First-principles data

Within B3LYP-D4/C-PCM with no outer waters, [TiF₂(OH)₂(H₂O)₂]⁻ dissolved in water (spin-1/2, in a distorted octahedral environment) is found to have a d(O–H) of the most positively charged hydrogen of 0.970 angstrom, a zero-point vibrational energy (ZPVE) of 200.5 kJ mol⁻¹ and a CN(Ti) of 6. aqueous [Ce(NO3)(H2O)7]²⁺ (capped square antiprismatic, doublet, ligand bound by 2 O; ligand, in any protonation state: nitrate) was studied in B3LYP-D4/C-PCM with no outer waters, where its d(O–H) of the most positively charged hydrogen equals 0.971 angstrom, its zero-point vibrational energy (ZPVE) equals 475.1 kJ mol⁻¹ and its CN(Ce) equals 9. Within B3LYP-D4/C-PCM with no outer waters, [Cu(C₆H₈N₃O₂)(H₂O)₄]⁺ dissolved in water (octahedral, doublet, ligand bound by 1 amine N and 1 ring N, protonated at ring N; ligand, in any protonation state: L-histidinate) is found to have a d(O–H) of the most positively charged hydrogen of 0.971 angstrom, a zero-point vibrational energy (ZPVE) of 655.9 kJ mol⁻¹ and a CN(Cu) of 6. the [Cd(C₃H₄N₂)₂(H₂O)₄]²⁺ complex in water (octahedral, singlet, ligand bound by 2 ring N, protonated at ring N ×2; ligand, in any protonation state: imidazole) was studied in B3LYP-D4/C-PCM with no outer waters, where its d(O–H) of the most positively charged hydrogen equals 0.971 angstrom, its zero-point vibrational energy (ZPVE) equals 631.4 kJ mol⁻¹ and its CN(Cd) equals 6. Within B3LYP-D4/C-PCM with no outer waters, the [Co(C₄H₅O₆)(H₂O)₄]²⁺ complex in water (octahedral, singlet, ligand bound by 1 alcohol OH and 1 carboxyl O, protonated at alcohol O, carboxyl O and coordinated alcohol O; ligand, in any protonation state: L-tartrate) is found to have a d(O–H) of the most positively charged hydrogen of 0.976 angstrom, a zero-point vibrational energy (ZPVE) of 554.4 kJ mol⁻¹ and a CN(Co) of 6. Within B3LYP-D4/C-PCM with no outer waters, [Hg(C₂HO₄)(H₂O)₅]⁺ dissolved in water (octahedral, singlet, ligand bound by 1 carboxyl O, protonated at carboxyl O; ligand, in any protonation state: oxalate) is found to have a d(O–H) of the most positively charged hydrogen of 0.972 angstrom, a zero-point vibrational energy (ZPVE) of 411.2 kJ mol⁻¹ and a CN(Hg) of 6. [Al(C₈H₄O₄)(H₂O)₄]⁺ dissolved in water (octahedral, singlet, ligand bound by 2 carboxyl O; ligand, in any protonation state: phthalate) was studied in B3LYP-D4/C-PCM with no outer waters, where its d(O–H) of the most positively charged hydrogen equals 0.972 angstrom, its zero-point vibrational energy (ZPVE) equals 551.9 kJ mol⁻¹ and its CN(Al) equals 6. [Y(SO₄)(OH)(H₂O)₆] in water (dodecahedral, singlet, ligand bound by 1 sulfuryl O; ligand, in any protonation state: sulfate) was studied in B3LYP-D4/C-PCM with no outer waters, where its d(O–H) of the most positively charged hydrogen equals 0.970 angstrom, its zero-point vibrational energy (ZPVE) equals 458.0 kJ mol⁻¹ and its CN(Y) equals 8.